DFT results

formula & case & method & remark & O 1s XPS binding energy shift (initial-state approximation) referenced to the mean of all O sites in the defect-free film [eV] & initial-state O 1s core-level shift (CLS) from the same atom's binding energy in the pristine structure [eV] \\
\hline
a-In–Ga–Zn–O with cation ratio In:Ga:Zn = 2:1:3 & O atom (bonded to 1 Ga and 3 Zn; 3.04 Å from the defect) at an O vacancy (charge 0; the missing O was bonded to 2 In, 1 Ga and 1 Zn; nearest metals In at 2.3 Å, In at 2.4 Å, Zn at 2.5 Å, Ga at 3.0 Å and Zn at 3.2 Å) & r2SCAN & not checked against measurements; a learned potential made the glass; with the core hole its sign may differ & 0.40 & 0.27 \\
amorphous ternary oxide containing gallium and zinc in a mole ratio of 1 to 2 & O atom (neighbours Zn at 1.90 Å (which has 4 O), Zn at 1.96 Å (4 O), Zn at 2.01 Å (3 O), Zn at 2.06 Å (5 O); 3.57 Å from the defect) at an O vacancy holding one H (charge -1; as H on metal; the missing O was bonded to 1 Ga and 3 Zn; nearest metals Zn at 1.8 Å, Zn at 1.9 Å, Zn at 1.9 Å, Ga at 2.3 Å and Zn at 3.2 Å) & r2SCAN & not checked against measurements; a learned potential made the glass; metals trap two of the electrons, and in HSE06 such forms are almost never as stable as charge +1; without the cell's charged background, about 0.2 eV higher per unit of positive charge; with the core hole its sign may differ & -0.54 & -0.54 \\
amorphous ternary oxide containing indium and zinc in a mole ratio of 2 to 1 & O atom (bonded to 3 In and 1 Zn; 2.99 Å from the defect) at an O vacancy holding one H (charge +1; as H on metal; the missing O was bonded to 3 In; nearest metals In at 2.0 Å, In at 2.3 Å, In at 2.4 Å, In at 3.1 Å and In at 3.2 Å) & r2SCAN & not checked against measurements; a learned potential made the glass; the structure isn't a minimum in HSE06; without the cell's charged background, about 0.2 eV higher per unit of positive charge; with the core hole its sign may differ & 0.52 & 0.25 \\
amorphous ternary oxide containing gallium and zinc in a mole ratio of 5 to 1 & O atom (bonded to 2 Ga and 1 Zn; 2.91 Å from the defect) at an O vacancy with one H 3.9 Å away (charge -1; as H on metal; the missing O was bonded to 2 Ga and 2 Zn; the metals nearest to the vacant site are Ga at 1.4 Å, Ga at 1.7 Å, Ga at 2.1 Å, Ga at 3.0 Å and Ga at 3.6 Å) & r2SCAN & not checked against measurements; a learned potential made the glass; metals trap two of the electrons; without the cell's charged background, about 0.2 eV higher per unit of positive charge; with the core hole its sign may differ & 0.08 & -0.10 \\
amorphous ternary oxide containing gallium and zinc in a mole ratio of 1 to 1 & O atom (bonded to 2 Ga and 1 Zn; 2.68 Å from the defect) at interstitial H (charge -1; as a hydroxyl; nearest metals Zn at 2.4 Å, Ga at 2.4 Å, Zn at 2.4 Å, Zn at 2.6 Å and Ga at 3.2 Å) & r2SCAN & not checked against measurements; a learned potential made the glass; metals trap two of the electrons; includes a lasting rearrangement of the glass; without the cell's charged background, about 0.2 eV higher per unit of positive charge; with the core hole its sign may differ & 0.02 & -0.05 \\
amorphous ternary oxide containing gallium and zinc in a mole ratio of 1 to 5 & O atom (bonded to 1 Ga and 3 Zn; to 1 Ga and 2 Zn without the defect; 3.13 Å from the defect) at an O vacancy with one H 2.3 Å away (charge -1; as H on metal; the missing O was bonded to 2 Ga and 1 Zn; the metals nearest to the vacant site are Ga at 1.6 Å, Ga at 1.8 Å, Zn at 2.5 Å, Zn at 2.9 Å and Zn at 3.3 Å) & r2SCAN & not checked against measurements; a learned potential made the glass; metals trap two of the electrons, and in HSE06 such forms are almost never as stable as charge +1; without the cell's charged background, about 0.2 eV higher per unit of positive charge; with the core hole its sign may differ & -0.19 & 0.03 \\
amorphous ternary oxide containing indium and zinc in a mole ratio of 5 to 1 & O atom (bonded to 4 In; 3.15 Å from the defect) at interstitial H (charge -1; as H on metal; nearest metals In at 1.9 Å, In at 1.9 Å, In at 3.1 Å, In at 3.3 Å and Zn at 3.4 Å) & r2SCAN & not checked against measurements; a learned potential made the glass; usually not the lowest form at this charge; without the cell's charged background, about 0.2 eV higher per unit of positive charge; with the core hole its sign may differ & 0.15 & -0.17 \\
amorphous In-Ga-Zn oxide (In:Ga:Zn = 3:2:1) & O atom (bonded to 2 In, 1 Ga and 1 Zn; to 1 In, 1 Ga and 1 Zn without the defect; 3.84 Å from the defect) at an O vacancy (charge 0; the missing O was bonded to 1 In, 1 Ga and 1 Zn; nearest metals In at 1.8 Å, Ga at 2.5 Å, Zn at 2.6 Å, Zn at 2.7 Å and In at 3.3 Å) & r2SCAN & not checked against measurements; a learned potential made the glass; it may ionize in a larger cell; with the core hole its sign may differ & -0.03 & 0.11 \\
amorphous ternary oxide containing indium and gallium in a mole ratio of 2 to 1 & O atom (bonded to 3 In and 1 Ga; 2.87 Å from the defect) at an O vacancy with one H 4.3 Å away (charge -1; as H on metal; the missing O was bonded to 2 In and 1 Ga; the metals nearest to the vacant site are In at 1.8 Å, In at 2.0 Å, In at 2.2 Å, In at 2.3 Å and In at 3.8 Å) & r2SCAN & not checked against measurements; a learned potential made the glass; it may ionize in a larger cell; metals trap two of the electrons, and in HSE06 such forms are almost never as stable as charge +1; without the cell's charged background, about 0.2 eV higher per unit of positive charge; with the core hole its sign may differ & 0.07 & -0.06 \\
a-In–Ga–Zn–O with cation ratio In:Ga:Zn = 1:3:6 & O atom (bonded to 1 In and 2 Ga; 3.20 Å from the defect) at an O vacancy (charge 0; the missing O was bonded to 1 Ga and 3 Zn; nearest metals Ga at 1.6 Å, Zn at 1.7 Å, Zn at 1.8 Å, Zn at 2.7 Å and Zn at 3.0 Å) & r2SCAN & not checked against measurements; a learned potential made the glass; with the core hole its sign may differ & -0.30 & -0.20 \\
amorphous Ga2O3 & O atom (bonded to 3 Ga; 3.61 Å from the defect) (the lower in shift of 2 such) at interstitial H (charge -1; as a hydroxyl; nearest metals Ga at 2.3 Å, Ga at 2.5 Å, Ga at 2.7 Å, Ga at 2.8 Å and Ga at 3.0 Å) & r2SCAN & not checked against measurements; a learned potential made the glass; metals trap two of the electrons; includes a lasting rearrangement of the glass; without the cell's charged background, about 0.2 eV higher per unit of positive charge; with the core hole its sign may differ & -0.53 & 0.18 \\
a-In–Ga–Zn–O with cation ratio In:Ga:Zn = 2:1:1 & O atom (bonded to 3 In and 1 Ga; 3.24 Å from the defect) at an O vacancy holding one H (charge +1; as H on metal; the missing O was bonded to 3 In and 1 Zn; nearest metals In at 2.0 Å, Zn at 2.0 Å, In at 2.3 Å, In at 2.4 Å and Ga at 3.2 Å) & r2SCAN & not checked against measurements; a learned potential made the glass; without the cell's charged background, about 0.2 eV higher per unit of positive charge; with the core hole its sign may differ & 0.00 & 0.10 \\